Relaxed structures from a DFT study of interstitial O at the As core of the Frank partial of vacancy type in GaAs (F-43m)

They can include metastable forms and reference structures, such as a clean host or a free molecule. Learned potentials proposed many of the starting structures, and made any amorphous part.

The defect in the dipole's cell (As308Ga308O, charge -1, net moment 1 μB), relaxed in r2SCAN:
617
Lattice="21.3215 -21.2769 -1.8854 20.0624 21.2769 1.9412 0 0 16.0337" pbc="T T T"
As 23.976 -11.878 0.049
Ga 26.296 -11.044 0.03
As 26.297 -8.584 0.034
Ga 28.543 -7.611 0.013
As 33.072 -7.452 0.039
Ga 7.867 -6.644 0.039
As 28.516 -5.203 0.026
Ga 24.013 -4.544 0.043
As 7.912 -4.177 0.024
Ga 30.559 -3.876 0.038
Ga 10.276 -3.621 -0.044
Ga 3.354 -2.96 0.025
As 24.101 -2.11 0.041
Ga 29.543 -1.696 0.041
Ga 26.364 -1.226 0.025
As 3.492 -0.476 0.036
As 37.708 -0.352 0.047
As 19.106 -18.342 0.088
Ga 21.495 -17.582 0.089
As 21.588 -15.119 0.069
Ga 23.95 -14.344 0.058
Ga 16.95 -14.102 0.075
As 17.006 -11.638 0.068
Ga 19.352 -10.95 0.063
Ga 12.433 -10.408 0.073
As 19.384 -8.5 0.061
As 12.45 -7.956 0.082
Ga 21.706 -7.756 0.053
Ga 14.818 -7.394 0.056
Ga 35.274 -6.256 0.057
As 21.712 -5.31 0.053
As 14.85 -4.964 0.058
Ga 17.193 -4.328 0.065
As 35.281 -3.73 0.052
Ga 37.639 -2.849 0.056
As 17.244 -1.909 0.087
Ga 19.558 -1.173 0.069
Ga 12.694 -0.59 0.085
Ga 14.941 2.108 0.214
As 12.583 1.742 0.85
O 10.445 4.325 1.741
Ga 9.514 7.503 1.783
As 7.378 6.175 1.935
As 14.086 7.702 1.936
As 9.554 9.987 1.885
Ga 11.682 11.333 1.922
Ga 27.475 -14.294 2.032
As 27.484 -11.791 2.039
Ga 29.696 -10.626 2.01
As 29.77 -8.162 2.03
Ga 25.158 -7.768 2.042
As 8.962 -7.574 2.049
Ga 31.893 -6.776 2.044
As 25.156 -5.316 2.044
Ga 27.415 -4.384 2.03
As 31.894 -4.267 2.042
As 4.504 -3.841 2.028
Ga 6.893 -3.174 2.031
Ga 34.055 -2.927 2.049
As 27.728 -1.952 2.033
Ga 22.994 -1.25 2.05
As 7.162 -0.666 2.014
As 34.068 -0.299 2.04
Ga 4.813 0.321 2.012
Ga 38.952 0.455 2.048
Ga 31.877 0.997 2.031
As 22.99 1.178 2.047
Ga 25.298 1.951 2.035
As 5.008 2.818 2
As 32.158 3.479 2.021
Ga 7.461 3.609 1.985
Ga 34.542 4.033 2.022
As 25.301 4.358 2.025
As 18.528 4.526 2.048
Ga 27.647 4.925 2.021
Ga 20.818 5.303 2.029
As 34.654 6.518 2.011
As 27.726 7.357 2.005
As 20.846 7.742 1.997
Ga 30.105 7.86 2.007
Ga 23.16 8.478 1.999
Ga 16.34 8.599 1.972
As 30.128 10.315 1.997
As 23.189 10.921 1.984
As 16.311 11.04 1.957
Ga 25.529 11.601 1.988
Ga 18.616 11.871 1.968
As 25.564 14.047 1.975
As 18.64 14.327 1.957
Ga 20.979 15.104 1.966
As 21.045 17.563 1.956
As 22.687 -18.408 2.093
Ga 17.939 -17.49 2.091
As 25.13 -15.155 2.062
As 18.067 -15.012 2.078
Ga 20.43 -14.279 2.075
As 20.485 -11.815 2.066
As 13.55 -11.338 2.068
Ga 22.823 -11.048 2.056
Ga 15.903 -10.718 2.071
As 22.847 -8.589 2.054
As 15.927 -8.269 2.071
Ga 18.273 -7.623 2.065
Ga 11.312 -6.971 2.054
As 18.298 -5.186 2.069
As 11.326 -4.492 2.054
Ga 20.611 -4.455 2.06
Ga 13.733 -4.115 2.06
As 20.688 -2.018 2.062
As 13.705 -1.72 2.061
Ga 16.079 -1.074 2.078
As 16.248 1.321 2.093
Ga 18.516 2.095 2.063
Ga 14.02 5.316 2.109
As 11.645 4.819 2.927
As 12.735 1.506 3.381
As 10.847 7.009 3.773
Ga 12.925 8.335 3.945
As 12.899 10.753 3.942
As 17.505 17.604 3.949
As 19.967 20.876 3.944
Ga 26.287 -11.043 4.046
As 26.291 -8.581 4.048
As 12.451 -7.94 4.04
Ga 28.524 -7.584 4.03
As 28.505 -5.184 4.04
Ga 30.558 -3.873 4.043
Ga 3.357 -2.96 4.024
Ga 29.541 -1.695 4.02
Ga 26.367 -1.234 4.049
As 3.5 -0.477 3.992
Ga 1.164 0.396 3.989
As 30.538 0.501 4.04
Ga 35.361 0.52 4.036
As 26.399 1.148 4.049
Ga 15.029 2.123 4.025
As 35.618 3.05 4.031
Ga 3.765 3.641 3.975
As 28.737 4.116 4.044
As 21.913 4.452 4.038
Ga 31.124 4.479 4.038
Ga 24.22 5.191 4.044
As 31.213 6.936 4.017
Ga 33.577 7.481 4.018
As 24.273 7.62 4.003
As 17.439 7.786 3.995
Ga 26.612 8.274 3.988
Ga 19.736 8.588 4.003
As 26.644 10.706 3.986
As 19.75 11.036 3.979
Ga 29.019 11.246 3.997
Ga 15.142 11.791 3.963
Ga 22.077 11.796 3.985
As 15.153 14.264 3.95
As 22.122 14.252 3.973
Ga 24.475 14.965 3.981
Ga 17.471 15.136 3.96
Ga 19.874 18.4 3.955
As 19.11 -18.343 4.097
Ga 21.5 -17.585 4.098
As 21.588 -15.121 4.081
Ga 23.949 -14.348 4.07
Ga 16.948 -14.107 4.08
As 23.971 -11.881 4.062
As 17.006 -11.643 4.072
Ga 19.352 -10.951 4.07
Ga 12.439 -10.393 4.056
As 19.385 -8.501 4.068
Ga 21.709 -7.758 4.06
Ga 14.815 -7.372 4.079
As 33.073 -7.448 4.053
Ga 7.864 -6.643 4.054
Ga 35.276 -6.253 4.064
As 21.715 -5.312 4.061
As 14.84 -4.936 4.087
Ga 24.016 -4.546 4.051
Ga 17.189 -4.324 4.073
As 7.905 -4.177 4.054
As 35.282 -3.728 4.052
Ga 37.639 -2.847 4.064
As 24.102 -2.112 4.055
As 17.244 -1.905 4.062
Ga 19.557 -1.167 4.055
Ga 12.697 -0.792 4.114
As 37.71 -0.35 4.051
Ga 8.252 0.095 4.135
As 19.561 1.264 4.09
Ga 21.86 2.017 4.05
As 8.566 2.601 4.052
As 15.154 4.52 4.091
Ga 17.423 5.352 4.053
Ga 10.274 -3.652 4.155
Ga 11.023 2.993 4.433
As 10.351 -1.242 4.789
Ga 28.614 1.825 4.801
As 7.357 6.158 5.906
Ga 9.541 7.399 5.85
As 9.584 9.927 5.863
Ga 11.683 11.337 5.945
As 27.493 -11.801 6.044
Ga 29.711 -10.641 5.986
As 29.773 -8.168 6.021
Ga 27.416 -4.379 6.05
As 4.471 -3.856 6.036
As 27.748 -1.949 6.049
As 34.128 -0.331 6.049
Ga 4.675 0.33 6.018
Ga 31.936 0.875 6.04
Ga 25.223 1.911 6.042
As 4.956 2.818 5.989
As 32.154 3.414 6.029
Ga 7.379 3.604 6.017
Ga 34.526 4.024 6.032
As 25.342 4.34 6.03
Ga 27.671 5.06 6.026
Ga 20.807 5.293 6.044
As 34.652 6.511 6.024
As 14.012 7.543 5.965
As 27.712 7.457 6.012
As 20.859 7.735 6.003
Ga 30.108 7.883 6.014
Ga 16.262 8.528 5.996
Ga 23.17 8.48 6.006
As 30.135 10.334 6.005
As 23.191 10.921 5.991
As 16.29 10.991 5.972
Ga 25.535 11.583 5.996
Ga 18.597 11.849 5.981
As 25.565 14.034 5.988
As 18.631 14.312 5.967
Ga 20.973 15.098 5.973
As 21.045 17.56 5.96
As 22.691 -18.408 6.108
Ga 17.935 -17.489 6.096
As 25.142 -15.153 6.075
As 18.064 -15.009 6.086
Ga 20.426 -14.277 6.082
Ga 27.501 -14.312 6.053
As 20.483 -11.813 6.075
As 13.54 -11.316 6.074
Ga 22.82 -11.045 6.066
Ga 15.901 -10.731 6.076
As 22.847 -8.586 6.064
As 15.927 -8.287 6.072
Ga 25.157 -7.763 6.054
As 8.976 -7.578 6.058
Ga 18.271 -7.628 6.072
Ga 11.36 -7.091 6.071
Ga 31.892 -6.768 6.051
As 25.157 -5.311 6.056
As 18.292 -5.193 6.074
As 11.409 -4.667 6.075
Ga 20.606 -4.461 6.065
As 31.89 -4.256 6.052
Ga 13.743 -4.012 6.091
Ga 6.839 -3.174 6.051
Ga 34.072 -2.944 6.058
As 20.659 -2.026 6.067
As 13.852 -1.57 6.125
Ga 22.97 -1.26 6.056
Ga 16.198 -1.031 6.081
As 6.926 -0.655 6.069
Ga 38.962 0.453 6.056
As 22.943 1.167 6.052
As 16.056 1.374 6.127
Ga 18.387 2.11 6.079
As 18.507 4.537 6.073
Ga 13.901 5.09 6.1
As 12.146 3.422 6.512
As 10.376 -1.19 7.337
Ga 28.614 1.828 7.274
As 10.714 6.904 7.873
As 12.883 10.689 7.947
Ga 28.54 -7.606 8.041
As 28.515 -5.199 8.049
As 7.917 -4.172 8.044
Ga 10.283 -3.612 7.98
Ga 3.355 -2.96 8.04
Ga 26.364 -1.228 8.04
As 3.497 -0.476 8.048
Ga 8.319 0.204 7.968
Ga 1.163 0.396 8.028
As 30.536 0.503 8.039
As 26.4 1.153 8.036
As 8.601 2.832 8.026
As 35.617 3.048 8.036
Ga 3.772 3.644 7.995
As 28.736 4.123 8.013
As 21.922 4.449 8.042
Ga 31.125 4.481 8.018
Ga 24.226 5.19 8.017
As 31.213 6.938 8.017
Ga 33.573 7.495 8.022
As 24.272 7.619 8.015
As 17.456 7.784 7.994
Ga 12.832 8.235 7.952
Ga 26.611 8.271 8.033
Ga 19.747 8.585 7.999
As 26.641 10.703 8.011
As 19.753 11.033 7.985
Ga 29.013 11.246 8.009
Ga 15.115 11.775 7.965
Ga 22.077 11.792 7.992
As 22.113 14.245 7.98
As 15.147 14.258 7.957
Ga 24.462 14.955 7.985
Ga 17.466 15.136 7.966
As 17.508 17.605 7.956
Ga 19.88 18.405 7.963
As 19.994 20.881 7.95
As 19.1 -18.342 8.102
Ga 21.485 -17.58 8.099
As 21.586 -15.118 8.086
Ga 23.947 -14.341 8.076
Ga 16.95 -14.102 8.091
As 23.974 -11.876 8.068
As 17.006 -11.637 8.084
Ga 26.294 -11.041 8.053
Ga 19.352 -10.949 8.079
Ga 12.432 -10.404 8.091
As 26.296 -8.582 8.055
As 19.384 -8.499 8.077
As 12.448 -7.951 8.101
Ga 21.707 -7.756 8.069
Ga 14.816 -7.392 8.071
As 33.072 -7.444 8.058
Ga 7.868 -6.638 8.056
Ga 35.275 -6.254 8.075
As 21.712 -5.31 8.07
As 14.848 -4.962 8.069
Ga 24.013 -4.544 8.06
Ga 17.191 -4.326 8.079
Ga 30.559 -3.873 8.059
As 35.282 -3.729 8.07
Ga 37.639 -2.849 8.072
As 24.099 -2.11 8.058
As 17.242 -1.907 8.101
Ga 29.542 -1.694 8.058
Ga 19.556 -1.173 8.084
Ga 12.696 -0.611 8.098
As 37.709 -0.352 8.062
Ga 35.361 0.518 8.06
As 19.566 1.258 8.054
Ga 21.863 2.015 8.058
As 15.127 4.521 8.129
Ga 17.396 5.354 8.088
Ga 14.964 2.114 8.232
Ga 10.669 4.417 8.169
As 12.616 1.723 8.864
Ga 9.481 7.573 9.839
As 14.094 7.657 9.949
As 9.539 10.034 9.909
Ga 11.687 11.345 9.941
Ga 29.694 -10.624 10.048
As 4.497 -3.849 10.043
As 7.144 -0.683 10.039
Ga 4.804 0.305 10.036
Ga 31.877 0.997 10.047
As 4.966 2.808 10.014
As 32.158 3.479 10.038
Ga 7.378 3.603 10.006
Ga 34.543 4.033 10.039
As 25.301 4.359 10.042
Ga 27.646 4.925 10.038
Ga 20.829 5.302 10.047
As 7.368 6.18 9.958
As 34.654 6.519 10.027
As 27.726 7.358 10.022
As 20.851 7.741 10.015
Ga 30.105 7.862 10.023
Ga 23.163 8.479 10.016
Ga 16.336 8.586 9.988
As 30.127 10.317 10.013
As 23.19 10.922 10.001
As 16.31 11.029 9.972
Ga 25.53 11.603 10.005
Ga 18.614 11.867 9.985
As 25.566 14.049 9.992
As 18.639 14.323 9.973
Ga 20.978 15.103 9.982
As 21.046 17.562 9.972
As 22.662 -18.411 10.105
Ga 17.939 -17.49 10.108
As 25.125 -15.153 10.081
As 18.066 -15.012 10.095
Ga 20.429 -14.279 10.092
Ga 27.473 -14.295 10.058
As 20.484 -11.815 10.083
As 27.483 -11.791 10.062
As 13.55 -11.337 10.084
Ga 22.822 -11.048 10.075
Ga 15.903 -10.717 10.087
As 22.846 -8.588 10.072
As 15.926 -8.267 10.087
As 29.767 -8.161 10.059
Ga 25.156 -7.767 10.061
As 8.961 -7.574 10.065
Ga 18.272 -7.622 10.082
Ga 11.31 -6.968 10.076
Ga 31.892 -6.776 10.066
As 25.155 -5.314 10.062
As 18.296 -5.185 10.085
As 11.327 -4.49 10.079
Ga 20.61 -4.454 10.076
Ga 27.413 -4.382 10.052
As 31.893 -4.267 10.062
Ga 13.736 -4.121 10.078
Ga 6.884 -3.182 10.054
Ga 34.056 -2.928 10.067
As 20.686 -2.017 10.079
As 27.727 -1.951 10.052
As 13.708 -1.729 10.084
Ga 22.992 -1.249 10.066
Ga 16.08 -1.079 10.096
As 34.068 -0.299 10.057
Ga 38.95 0.454 10.063
As 22.989 1.178 10.063
As 16.258 1.313 10.114
Ga 25.297 1.951 10.051
Ga 18.523 2.091 10.082
As 18.543 4.522 10.067
Ga 13.989 5.259 10.147
As 11.57 4.752 10.543
As 12.751 1.465 11.381
As 10.854 6.877 11.712
Ga 12.895 8.283 11.929
As 12.894 10.717 11.95
Ga 3.348 -2.969 12.037
Ga 29.541 -1.695 12.037
As 3.482 -0.486 12.005
Ga 1.151 0.391 12.006
Ga 15.03 2.107 12.045
As 8.547 2.594 12.027
As 35.618 3.05 12.048
Ga 3.725 3.646 11.985
As 31.213 6.937 12.033
Ga 33.577 7.481 12.034
As 24.274 7.62 12.021
As 17.443 7.778 12.008
Ga 26.613 8.273 12.006
Ga 19.737 8.584 12.018
As 26.644 10.706 12.003
As 19.749 11.032 11.996
Ga 29.018 11.246 12.013
Ga 15.132 11.775 11.974
Ga 22.074 11.793 12.002
As 22.118 14.248 11.99
As 15.15 14.253 11.965
Ga 24.471 14.959 11.997
Ga 17.467 15.13 11.975
As 17.502 17.599 11.965
Ga 19.87 18.397 11.97
As 19.964 20.873 11.956
As 19.107 -18.344 12.116
Ga 21.496 -17.585 12.12
As 21.585 -15.121 12.099
Ga 23.945 -14.349 12.089
Ga 16.948 -14.107 12.097
As 23.969 -11.881 12.081
As 17.005 -11.642 12.089
Ga 19.351 -10.951 12.087
Ga 26.285 -11.043 12.066
Ga 12.439 -10.394 12.074
As 26.289 -8.582 12.068
As 19.384 -8.5 12.084
As 12.452 -7.942 12.057
Ga 21.707 -7.757 12.077
Ga 28.522 -7.585 12.056
As 33.077 -7.459 12.067
Ga 14.816 -7.374 12.098
Ga 7.862 -6.651 12.072
Ga 35.276 -6.257 12.078
As 21.713 -5.311 12.078
As 28.504 -5.185 12.061
As 14.841 -4.939 12.107
Ga 24.014 -4.545 12.068
Ga 17.19 -4.326 12.092
As 7.902 -4.187 12.072
Ga 30.557 -3.875 12.063
As 35.282 -3.731 12.068
Ga 37.638 -2.848 12.079
As 24.101 -2.111 12.072
As 17.244 -1.907 12.083
Ga 19.557 -1.168 12.074
Ga 26.366 -1.231 12.066
Ga 12.703 -0.806 12.149
As 37.709 -0.351 12.067
Ga 8.23 0.091 12.144
As 30.538 0.501 12.056
Ga 35.361 0.519 12.053
As 26.398 1.15 12.066
As 19.563 1.263 12.111
Ga 21.861 2.017 12.07
As 28.737 4.116 12.061
As 15.171 4.502 12.106
As 21.915 4.451 12.06
Ga 31.124 4.479 12.055
Ga 24.222 5.19 12.063
Ga 17.43 5.344 12.067
Ga 10.268 -3.655 12.183
Ga 11.033 3.053 12.209
As 10.343 -1.238 12.821
Ga 28.614 1.825 12.818
Ga 9.585 7.327 13.847
As 7.361 6.132 13.922
As 9.606 9.877 13.869
Ga 11.685 11.321 13.949
Ga 29.729 -10.675 13.996
As 29.781 -8.193 14.034
Ga 4.649 0.321 14.03
As 4.904 2.806 13.984
As 32.155 3.414 14.046
Ga 7.305 3.571 13.967
Ga 34.527 4.024 14.05
As 25.342 4.341 14.049
Ga 27.672 5.06 14.044
As 34.652 6.511 14.04
As 14.004 7.533 13.958
As 27.712 7.456 14.03
As 20.857 7.733 14.02
Ga 30.108 7.883 14.031
Ga 16.256 8.519 14.001
Ga 23.169 8.478 14.023
As 30.135 10.334 14.022
As 23.189 10.918 14.008
As 16.285 10.983 13.985
Ga 25.533 11.58 14.013
Ga 18.592 11.844 13.996
As 25.563 14.031 14.004
As 18.626 14.306 13.983
Ga 20.968 15.093 13.989
As 21.037 17.554 13.977
As 22.694 -18.409 14.128
Ga 17.936 -17.489 14.116
As 25.144 -15.157 14.091
As 18.063 -15.01 14.104
Ga 20.425 -14.278 14.101
Ga 27.504 -14.322 14.065
As 20.482 -11.814 14.092
As 27.498 -11.811 14.057
As 13.541 -11.319 14.091
Ga 22.819 -11.046 14.084
Ga 15.902 -10.732 14.093
As 22.845 -8.586 14.081
As 15.928 -8.288 14.09
Ga 25.154 -7.762 14.071
As 8.975 -7.583 14.076
Ga 18.271 -7.629 14.09
Ga 11.36 -7.098 14.088
Ga 31.894 -6.779 14.063
As 25.155 -5.311 14.073
As 18.293 -5.194 14.093
As 11.411 -4.673 14.093
Ga 20.606 -4.461 14.083
Ga 27.413 -4.376 14.067
As 31.893 -4.264 14.067
Ga 13.746 -4.019 14.114
As 4.461 -3.862 14.051
Ga 6.829 -3.19 14.064
Ga 34.072 -2.946 14.074
As 20.66 -2.026 14.086
As 27.746 -1.947 14.065
Ga 22.97 -1.26 14.074
Ga 16.199 -1.034 14.103
As 6.9 -0.67 14.069
As 34.129 -0.332 14.065
Ga 38.957 0.452 14.075
Ga 31.937 0.874 14.057
As 22.944 1.167 14.072
Ga 25.223 1.912 14.06
Ga 18.386 2.107 14.099
As 18.505 4.534 14.093
Ga 13.885 5.084 14.08
Ga 20.806 5.291 14.064
As 13.851 -1.577 14.158
As 16.055 1.37 14.151
As 12.131 3.385 14.329
As 10.37 -1.194 15.347
Ga 28.615 1.827 15.291
Ga 8.287 0.171 15.945
As 8.486 2.746 15.949
Ga 10.575 4.251 15.924
As 10.782 6.811 15.872
Ga 12.837 8.227 15.945
Ga 1.159 0.396 16.046
Ga 3.779 3.641 16.025
As 28.736 4.122 16.03
Ga 31.125 4.481 16.035
Ga 24.225 5.189 16.036
As 31.213 6.938 16.034
Ga 33.574 7.494 16.039
As 24.27 7.619 16.033
As 17.444 7.783 16.008
Ga 19.74 8.582 16.014
As 12.879 10.683 15.958
As 26.64 10.702 16.029
As 19.749 11.029 16.002
Ga 29.013 11.241 16.026
Ga 15.113 11.769 15.979
Ga 22.073 11.788 16.008
As 22.109 14.241 15.997
As 15.144 14.253 15.973
Ga 24.458 14.949 16.001
Ga 17.464 15.132 15.983
As 17.504 17.602 15.973
Ga 19.876 18.401 15.981
As 19.987 20.878 15.97
As 30.537 0.502 16.056
Ga 35.361 0.518 16.078
As 26.401 1.154 16.054
As 19.566 1.258 16.073
Ga 21.863 2.015 16.076
As 35.618 3.048 16.054
As 21.92 4.449 16.062
As 15.096 4.517 16.125
Ga 17.377 5.352 16.1
Ga 26.61 8.27 16.051
